Simulation summary

Within HSE06-D3(BJ)//r2SCAN+rVV10 with a ωB97M-V cluster correction, the etch step (*N)3Si(NH2) + HF(g) → (*N)3SiF + NH3(g) (HF replacing NH2) on NH₂/NH-terminated a-Si₃N₄ (4.3 NH₂ nm⁻², 4.3 NH nm⁻²) (Si center with Si-N distances of 1.72, 1.75, 1.77 and 1.77 Å before reaction, 1.72 Å bond cleaved, 1.16 nm² simulation cell) (remark: r2SCAN+rVV10 missed its lab check on barriers; its edge-sharing tetrahedra may be unusually reactive; one patch of a glass that a learned potential made; one site of one small amorphous model; the surface is metastable, as it has a lower form) is found to have an activation energy from the adsorbed state of 1.02 eV, a ΔETS vs. isolated reactants of 0.14 eV and a transition-state energy relative to the adsorbed products of 1.52 eV.

The reaction Si-O + HBr → Si-Br + H-O of one molecule with one Si-O bond in Si₂N₂O (amorphous) (representative scissile bond of 1.63 Å, attacked Si center bearing 2 O and 2 N, departing O 2-fold coordinated by Si with a bond angle of 135°) was studied in transition-state theory on r2SCAN+rVV10 (remark: not checked against measurements; a learned potential made the glass; may be several orders of magnitude too high; the highest of 2 saddles; no tunnelling or back reaction), where its log10 of the reaction rate constant k in s⁻¹ at 25 °C, starting from the molecular precursor state beside the bond equals 8.6 and its log10 of the reaction rate per bond in s⁻¹ at 25 °C, in equilibrium with the gas at 1 bar equals -56.6.

the intermediate in the aqueous cleavage of the Ga-As bond of Ga(OH)2(H2O)-AsH2 (a cluster model of GaAs) by acid hydrolysis with H3O⁺ (1 further explicit water, etchant at 1 mol/L, hydrolysis; at this point: with the bond whole and no new group other than water on the metal) was studied in ωB97M-V/SMD//B3LYP-D4, where its Wiberg bond index (WBI) for the Ga-As bond to the departing group equals 0.71, its q_IAO(central Ga) equals 1.24 e and its intrinsic atomic orbital (IAO) charge of the departing arsenic equals 0.41 e.

An O atom (bonded to 1 In, 1 Ga and 1 Zn; 3.85 Å from the defect) at interstitial H (charge -1; as H on metal; nearest metals Zn at 1.8 Å, Zn at 2.0 Å, Ga at 2.0 Å, Ga at 2.8 Å and Zn at 3.1 Å) in InGaZnO₄ (amorphous, quench rate = 3 K/ps) was studied in LAK on r2SCAN geometries (remark: such values missed their lab check; a learned potential made the glass; usually not the lowest form at this charge), where its oxygen-17 quadrupolar coupling C_Q equals 3.87 MHz.

Mode I cleavage on (110) in cubic ZrC in Fm-3m (both surfaces Zr–C terminated, initial interplanar distance 1.67 Å at the cleavage plane) was studied in r2SCAN+rVV10 on r2SCAN geometries (remark: not checked against measurements), where its work of cleavage into two relaxed (1×1) surfaces equals 7.47 J/m^2, its unrelaxed work of separation (both surfaces combined) equals 8.08 J/m^2 and its peak cohesive stress in unrelaxed cleavage, approximated by the stress at r2SCAN's peak-stress opening equals 46.5 GPa.

gaseous ZnBr2⁻ (doublet, anion of: zinc dibromide) was studied in ωB97X-D3(BJ), where its harmonic wave number ν̃ of vibration 1 of 3 in order of increasing energy equals 64 cm⁻¹, its harmonic wave number ν̃ of vibration 2 of 3 in order of increasing energy equals 199 cm⁻¹ and its harmonic wave number ν̃ of vibration 3 of 3 in order of increasing energy equals 235 cm⁻¹.

Within HSE06-D3(BJ)//r2SCAN+rVV10 with a CCSD(T) cluster correction, the etch step (*O)4Si + HF(g) + NH3(g) → (*O)3SiF + *OH + NH3(g) (HF breaking the Si-O back bond, with NH3 as the proton's relay) on bare α-quartz SiO2(0001), closed by siloxane bridges (1.44 nm² cell) (remark: not checked against measurements) is found to have a co-adsorption energy of the two reactant molecules (negative if bound) of -0.83 eV.

the H-elimination step cyclo[CCH₂CH₂CHCHCH₂CH₂CH]* → cyclo[CCH₂CH₂CCHCH₂CH₂CH]* + H* on an Ir(211) slab was studied in optB88-vdW//rev-vdW-DF2 (remark: not checked against measurements), where its ΔE of reaction with adsorbates at infinite separation equals -0.34 eV.

Within ωB97X-D3(BJ), the gas-phase oxidative addition of SiH₂Cl₂ to CuI to form CuH(SiHCl₂)I (remark: a species has a lower, rearranged form; a species is a high-lying triplet, not what would really form) is found to have a Si–H distance in the product (broken bond) of 3.90 angstrom, a residual Si···H Mayer bond order in the product after cleavage of that bond of 0.02, a length of the new copper–silicon bond in the reaction product of 2.43 angstrom, a BO_Mayer(Cu–Si) of the new bond in the product of 0.51, a length of the new copper–hydrogen bond in the reaction product of 1.52 angstrom and a BO_Mayer(Cu–H) of the new bond in the product of 0.74.

The reaction Mo(NMe2)4 → C8H23MoN4* + H* (by C-H scission; Mo(NMe2)4 = tetrakis(dimethylamido)molybdenum) at a full inhibitor layer of bis(dimethylamino)dimethylsilane (bound by SiMe2(NMe2)2 → SiC4H12N* + C2H6N*; 1.3 per nm²) on bare tungsten(110) (lateral cell area 1.48 nm², under 10 Pa of gas) was studied in transition-state theory on rev-vdW-DF2//r2SCAN+rVV10 (remark: not checked against measurements; assumes that the H is carried off; with estimated vibrations), where its base-10 logarithm of the per-site net rate in s⁻¹ at 150 °C, assuming no competing reactions equals -19.3, its base-10 logarithm of the per-site net rate in s⁻¹ at 250 °C, assuming no competing reactions equals -16.8 and its base-10 logarithm of the per-site net rate in s⁻¹ at 350 °C, assuming no competing reactions equals -15.1.

a pair of neutral Co and Ta atoms in vacuum (spin-polarized (unrestricted), lowest state found) was studied in scalar-relativistic CCSD(T) (remark: unlike r2SCAN's), where its net number of unpaired electrons at 1.2 Å equals 2.

COH adsorbed on Si-terminated hexagonal MoSi2(10-11) was studied in rev-vdW-DF2, where its Bader charge on the adsorbate (net) equals -0.82 e, its ΔWF on adsorption, 1.07 nm² per adsorbate equals -0.26 eV and its maximum harmonic vibrational wavenumber of the adsorbate equals 3457 cm⁻¹.